reaction Al(CH3CH(CH2)CH3)(iPr-amd)* → Al(CH3CH(CH2)CH3)* + iPr-amd* on Al-terminated Ni2Al3(10-11), iPr-amd: N,N'-diisopropylacetamidinate by RPBE//rev-vdW-DF2 -> forward barrier Ea,fwd, referenced to the adsorbed reactant 0.70 eV
surface decomposition of CHOH* to COH* + H* on the Al termination of NiAl(100) by RPBE//rev-vdW-DF2 -> forward barrier Ea,fwd, referenced to the adsorbed reactant 1.28 eV
SiH2Cl2(a) → SiHCl2(a) + H(a) on Si-terminated t-WSi2(112) predosed to a coverage of 6.4 Br atoms/nm², 1.24 nm² cell by optB88-vdW//rev-vdW-DF2 (remark: the same calculation in rev-vdW-DF2 missed its lab check on clean surfaces' barriers; the surface itself rearranges; an adsorbed state may be short-lived; the layer has a lower arrangement that the search missed; the barrier may be too high, as the path starts above the reactants' lowest state; the layer rearranges into a higher form than its reference, and a lower one may exist) -> forward barrier Ea,fwd, referenced to the adsorbed reactant 1.67 eV
surface decomposition of CH3F* to CH3* + F* on the Si termination of Mo5Si3(110) by r2SCAN+rVV10//rev-vdW-DF2 (remark: the same calculation in rev-vdW-DF2 missed its lab check; a structure isn't fully relaxed) -> forward barrier Ea,fwd, referenced to the adsorbed reactant 0.60 eV, transition-state energy referenced to the vapour-phase reactant 0.33 eV
reaction Ir(C2H4)2(acac)* → Ir(CH3C(O)CC(CH3)O)(C2H4)2* + H* on Ir(111) precovered with 15.5 Zn per nm², 1.61 nm² cell, acac: acetylacetonate by optB88-vdW//rev-vdW-DF2 (remark: the same calculation in rev-vdW-DF2 missed its lab check on clean surfaces' barriers; the barrier may be far too high, as the path may not begin at the reactant's lowest pose) -> forward barrier Ea,fwd, referenced to the adsorbed reactant 1.68 eV, transition-state energy referenced to the vapour-phase reactant 0.62 eV
*Al(CH3)2Cl → *Al(CH3)Cl + *CH3 on Al3Sc(111) (Al/Sc-terminated, Sc precoverage 10.3 nm⁻²), 1.16 nm² cell by r2SCAN+rVV10//rev-vdW-DF2 (remark: the same calculation in rev-vdW-DF2 missed its lab check on clean surfaces' barriers; the surface itself rearranges; may include the slab's own magnetism; the program warned about an electronic state; an adsorbed state may be short-lived; it may split as it lands; the barrier may be too high, as the path starts above the reactants' lowest state) -> forward barrier Ea,fwd, referenced to the adsorbed reactant 0.77 eV
the reaction SiH3N(CH3)2* → N(CH3)2* + SiH3* on Sc/Si-terminated ScSi(010) (axes c < a < b) by optB88-vdW//rev-vdW-DF2 (remark: the same calculation in rev-vdW-DF2 missed its lab check; the saddle has no imaginary mode on a rigid slab) -> forward barrier Ea,fwd, referenced to the adsorbed reactant 0.25 eV, transition-state energy referenced to the vapour-phase reactant -1.49 eV
reaction Hf(MeCp)(CH3)* → Hf(MeCp)* + CH3* on Hf/N-terminated HfN(100) by r2SCAN+rVV10//rev-vdW-DF2 (remark: the same calculation in rev-vdW-DF2 missed its lab check) -> forward barrier Ea,fwd, referenced to the adsorbed reactant 1.18 eV
Ni(CH2CHCH2)2* -> Ni(CH2CHCH2)(CH2CHCH)* + H* on δ-Ni2Si(100) with Ni termination, in the b < a < c setting by rev-vdW-DF2 (remark: this method missed its lab check) -> forward barrier Ea,fwd, referenced to the adsorbed reactant 0.75 eV
cleavage of SiCl4* into SiCl3* and Cl* on CsCl-structured RuSi(110) with Ru/Si termination and 14.4 preadsorbed Si per nm², 0.97 nm² cell by rev-vdW-DF2 (remark: this method missed its lab check on clean surfaces' barriers; DFT didn't follow the whole path) -> forward barrier Ea,fwd, referenced to the adsorbed reactant 0.84 eV, transition-state energy referenced to the vapour-phase reactant 0.41 eV
HCHO* → CH2* + O* on Mo(110) precovered with 1.7 C6H6/nm², 1.75 nm² cell by r2SCAN+rVV10//rev-vdW-DF2 (remark: the same calculation in rev-vdW-DF2 missed its lab check on clean surfaces' barriers) -> forward barrier Ea,fwd, referenced to the adsorbed reactant 0.49 eV, transition-state energy relative to the separately adsorbed products 2.23 eV
reaction Mo((CH3)3CN)2(N(CH3)2)2* → Mo(CH3C(CH2)(CH3)N)((CH3)3CN)(N(CH3)2)2* + H* on Si-terminated tetragonal MoSi2(112) precovered with 4.8 H per nm², 1.65 nm² cell by RPBE//rev-vdW-DF2 (remark: the reactant is unbound in this method, so this means little) -> forward barrier Ea,fwd, referenced to the adsorbed reactant 1.93 eV
dissociation of adsorbed SiH3CH3 into SiH2CH3* and H* on Si-terminated CoSi2(111) bearing 5.4 CH3 per nm², 1.12 nm² cell by r2SCAN+rVV10//rev-vdW-DF2 (remark: the same calculation in rev-vdW-DF2 missed its lab check on clean surfaces' barriers; the surface itself rearranges; DFT didn't follow the whole path) -> forward barrier Ea,fwd, referenced to the adsorbed reactant 0.61 eV, transition-state energy relative to the separately adsorbed products 1.64 eV, transition-state energy referenced to the vapour-phase reactant 0.31 eV
the reaction CH2C(CH)O* → CHC(CH)O* + H* on Al/Ru-terminated RuAl(110) by rev-vdW-DF2 (remark: this method missed its lab check) -> forward barrier Ea,fwd, referenced to the adsorbed reactant 1.07 eV
reaction Rh(MeCp)* → Rh* + (MeCp)* on Rh(100) by r2SCAN+rVV10//rev-vdW-DF2 (remark: the same calculation in rev-vdW-DF2 missed its lab check; a ligand is bound by another atom than usual; an adsorbate's ring lies on the surface, and has nearly left its metal) -> forward barrier Ea,fwd, referenced to the adsorbed reactant 0.20 eV
the reaction HCN* → CH* + N* on Si-terminated TaSi2(10-12) precovered with 7.9 Si per nm², 1.53 nm² cell by optB88-vdW//rev-vdW-DF2 (remark: the same calculation in rev-vdW-DF2 missed its lab check on clean surfaces' barriers) -> forward barrier Ea,fwd, referenced to the adsorbed reactant 1.11 eV, transition-state energy referenced to the vapour-phase reactant -0.36 eV, transition-state destabilisation relative to the clean surface, both energies referenced to the gas (positive = less stable) 0.84 eV
reaction Al(N(CH3)2)2(iPr-amd)* → Al(N(CH3)2)(iPr-amd)* + N(CH3)2* on Al/Cu-terminated θ-CuAl2(101), iPr-amd: N,N'-diisopropylacetamidinate by r2SCAN+rVV10//rev-vdW-DF2 (remark: the same calculation in rev-vdW-DF2 missed its lab check) -> forward barrier Ea,fwd, referenced to the adsorbed reactant 0.10 eV, transition-state energy referenced to the vapour-phase reactant -2.17 eV
the reaction Al(CH3)2Cl* → Al(CH3)2* + Cl* on Al-terminated Al3Ta(110) precovered with 8.6 Cl per nm², 1.4 nm² cell by optB88-vdW//rev-vdW-DF2 (remark: the same calculation in rev-vdW-DF2 missed its lab check on clean surfaces' barriers; the surface itself rearranges; an adsorbed state may be short-lived; the layer has a lower arrangement that the search missed; the layer rearranges into a higher form than its reference, and a lower one may exist; may include a further rebuilding of the surface; the reactant is unbound in this method, so this means little) -> forward barrier Ea,fwd, referenced to the adsorbed reactant 0.87 eV
H loss from SiH3CH3* to form SiH2CH3* and H* on the Si-terminated (111) facet of C54-type TiSi2 already bearing 10.3 Cl adatoms per nm², 1.36 nm² cell by rev-vdW-DF2 (remark: this method missed its lab check on clean surfaces' barriers; the surface itself rearranges; the layer rearranges into a lower form than its reference; the layer has a lower arrangement that the search missed; the barrier may be too high, as the path starts above the reactants' lowest state; counts from the reactant's rearranged layer; the top may be too high, as its layer is in a higher form than the reactant's; may include a further rebuilding of the surface) -> forward barrier Ea,fwd, referenced to the adsorbed reactant 1.50 eV
the reaction N2* → 2 N* on Si-terminated NbSi2(10-12) precovered with 5.9 N per nm², 1.53 nm² cell by rev-vdW-DF2 (remark: this method missed its lab check on clean surfaces' barriers; the surface itself rearranges; the layer rearranges into a lower form than its reference; counts from the reactant's rearranged layer) -> forward barrier Ea,fwd, referenced to the adsorbed reactant 0.79 eV, transition-state energy relative to the separately adsorbed products 1.95 eV
SiI2N(CH3)2* → N(CH3)2* + SiI2* on the Si-terminated HfSi(210) surface (b < c < a) by RPBE//rev-vdW-DF2 (remark: only an estimate, as no saddle converged) -> forward barrier Ea,fwd, referenced to the adsorbed reactant 0.45 eV
reaction Ru(Me-amd)2(CO)2* → Ru(Me-amd)(CO)2* + Me-amd* on Ru(10-15) precovered with 5.9 O per nm², 1.69 nm² cell, Me-amd: N,N'-dimethylacetamidinate by optB88-vdW//rev-vdW-DF2 (remark: the same calculation in rev-vdW-DF2 missed its lab check on clean surfaces' barriers; the layer rearranges into a higher form than its reference, and a lower one may exist; the search may have missed a lower arrangement of the layer) -> forward barrier Ea,fwd, referenced to the adsorbed reactant 0.03 eV, transition-state energy referenced to the vapour-phase reactant -3.90 eV
I loss from adsorbed SiH2I2 to give SiH2I* and I* on the Ni/Si termination of NiSi(111) after preadsorption of 2.6 PF3/nm², 1.16 nm² cell by rev-vdW-DF2 (remark: this method missed its lab check on clean surfaces' barriers; it may split as it lands; the layer rearranges into a higher form than its reference, and a lower one may exist) -> forward barrier Ea,fwd, referenced to the adsorbed reactant 0.54 eV
reaction SiHCl3* → SiCl3* + H* on Si-terminated IrSi(011) (axes b < a < c) precovered with 2.5 CH2CHCH2 per nm², 1.57 nm² cell by rev-vdW-DF2 (remark: this method missed its lab check on clean surfaces' barriers; the saddle has no imaginary mode on a rigid slab) -> forward barrier Ea,fwd, referenced to the adsorbed reactant 0.81 eV, transition-state energy referenced to the vapour-phase reactant 0.42 eV, transition-state destabilisation relative to the clean surface, both energies referenced to the gas (positive = less stable) 0.85 eV
reaction AlCpI2* → AlI2* + (Cp)* on Al/Rh-terminated RhAl(110) by rev-vdW-DF2 (remark: this method missed its lab check; an adsorbate's ring lies on the surface, and has nearly left its metal; the barrier may be far too high, as the path may not begin at the reactant's lowest pose; only an estimate, as no saddle converged) -> forward barrier Ea,fwd, referenced to the adsorbed reactant 0.33 eV
reaction TaHCp2* → TaCp2* + H* on N-terminated ε-TaN(10-11) by RPBE//rev-vdW-DF2 (remark: an adsorbate's ring lies on the surface, and has nearly left its metal) -> forward barrier Ea,fwd, referenced to the adsorbed reactant 0.50 eV
decomposition of chemisorbed or physisorbed SiHCl3 to surface-bound SiCl3 and H on Si/Ti-terminated Ti5Si3(0001) by r2SCAN+rVV10//rev-vdW-DF2 (remark: the same calculation in rev-vdW-DF2 missed its lab check; run without spin, with rev-vdW-DF2's change with spin added; the program warned about an electronic state; it probably has a faster way to split) -> forward barrier Ea,fwd, referenced to the adsorbed reactant 0.30 eV, transition-state energy referenced to the vapour-phase reactant -2.38 eV
reaction Pt(CH3)3(Cp)* → Pt(CH3)3* + (Cp)* on Si-terminated PtSi(011) (axes b < a < c) precovered with 3.8 N(CH3)2 per nm², 1.58 nm² cell by r2SCAN+rVV10//rev-vdW-DF2 (remark: the same calculation in rev-vdW-DF2 missed its lab check on clean surfaces' barriers; DFT didn't follow the whole path) -> forward barrier Ea,fwd, referenced to the adsorbed reactant 0.99 eV, transition-state energy referenced to the vapour-phase reactant 0.39 eV